DFT results

SCAN+rVV10 predicts that Sn2TaSSe5 (#156) (remark: doubtful: it includes the strain energy of another functional's geometry) has a formation energy of -0.48 eV per atom.